Calculated properties

| Crystal | System | Theory | Remark | Electronic dielectric constant in the basal plane | Electronic dielectric constant along [0001] |
|---|---|---|---|---|---|
| (Mg, Si)-codoped w-AlN with Mg on 16.7% and Si on 16.7% of cation sites | (0001) film, +2% biaxial strain, one Al32Mg8Si8N48 SQS | GGA-PBEsol | the same calculation in r2SCAN+rVV10 missed its lab check | 4.67 | 4.85 |
| (Ca, Sn)-codoped w-GaN with Ca on 16.7% and Sn on 16.7% of cation sites | fully relaxed Ga32Ca8Sn8N48 supercell, one special quasi-random structure | HSE06 | the same calculation in r2SCAN+rVV10 missed its lab check | 5.47 | 5.57 |
| wurtzite GaN doped with 16.7% La on the cation sites | (0001) film, 0% biaxial strain, one Ga40La8N48 SQS | r²SCAN+rVV10 | this method missed its lab check | 6.21 | 6.29 |
| wurtzite Ga0.75Sc0.25N with B on 2.08% of the cation sites | stress-free, one quasi-random Ga35Sc12BN48 cell | HSE06 | the same calculation in r2SCAN+rVV10 missed its lab check | 5.32 | 5.47 |
| wurtzite GaN doped with 16.7% B on the cation sites | (0001) film, -1% biaxial strain, one Ga40B8N48 SQS | LDA | the same calculation in r2SCAN+rVV10 missed its lab check | 5.54 | 5.90 |
| wurtzite AlN:Mg,Zr (12.5 cation% Mg, 12.5 cation% Zr, substituted as whole cation columns along c) | no external stress, supercell composition Al36Mg6Zr6N48 | GGA-PBEsol | the same calculation in r2SCAN+rVV10 missed its lab check | 5.11 | 5.36 |
| wurtzite ZnO doped with 50% Mg on the cation sites | (0001) film, +3% biaxial strain, one Zn24Mg24O48 SQS | r²SCAN | the same calculation in r2SCAN+rVV10 missed its lab check | 3.42 | 3.48 |
| hexagonal wurtzite AlN with a cation-site Mg fraction of 8.33% and an anion-site O fraction of 8.33% | fully relaxed Al44Mg4N44O4 supercell, one special quasi-random structure | r²SCAN | the same calculation in r2SCAN+rVV10 missed its lab check | 4.07 | 4.26 |
| hexagonal wurtzite AlN with a cation-site Ti fraction of 8.33% and an anion-site C fraction of 8.33% | fully relaxed Al44Ti4C4N44 supercell, one special quasi-random structure | r²SCAN | the same calculation in r2SCAN+rVV10 missed its lab check | 4.68 | 5.01 |
| wurtzite AlN with La on 25% of the cation sites, with the dopants filling whole columns along c | stress-free, Al36La12N48 cell | HSE06 | the same calculation in r2SCAN+rVV10 missed its lab check | 5.32 | 5.14 |
| wurtzite GaN with Y on 16.7% of the cation sites | (0001) film at +1% biaxial strain, one quasi-random Ga40Y8N48 cell | r²SCAN+rVV10 | this method missed its lab check | 5.82 | 5.87 |
| wurtzite AlN with Si on 2.08% of the cation sites and C on 2.08% of the anion sites | stress-free, one quasi-random Al47SiCN47 cell | LDA | the same calculation in r2SCAN+rVV10 missed its lab check | 4.50 | 4.72 |